First-principles data

Compound & System & Functional & Remark & Result \\
\hline
amorphous TiO$_{2}$ surface with an OH density of 4.1 nm⁻² & tetrakis(dimethylamido)titanium adsorbed on a full inhibitor layer of (dimethylamino)trimethylsilane (bound by SiMe3(NMe2) + H* → SiC3H9* + C2H7N; 3.4 per nm²), less one molecule per cell,, supercell area of 1.46 nm² & transition-state theory on r²SCAN+rVV10 & not checked against measurements; one patch of a glass that a learned potential made; with estimated vibrations & Arrhenius E$_{des}$ for intact molecular desorption at 250 °C 0.78 eV; log10(ν$_{des}$ / s⁻¹) for desorption of the intact molecule at 250 °C 18.8; lg(k$_{des}$/s⁻¹), molecular desorption, T = 150 °C 9.6; lg(k$_{des}$/s⁻¹), molecular desorption, T = 250 °C 11.4; lg(k$_{des}$/s⁻¹), molecular desorption, T = 350 °C 12.5 \\
InGaZnO$_{4}$ with an amorphous structure & O atom (bonded to 3 In and 1 Zn; 2.98 Å from the defect) at an O vacancy holding two H (charge +2; as one H on metal and a hydroxyl; the missing O was bonded to 1 In, 1 Ga and 1 Zn; nearest metals Ga at 1.8 Å, In at 2.4 Å, Zn at 2.5 Å, Zn at 3.0 Å and Ga at 3.6 Å) & LAK on r²SCAN geometries & such values missed their lab check; a learned potential made the glass & C_Q(¹⁷O) -3.29 MHz \\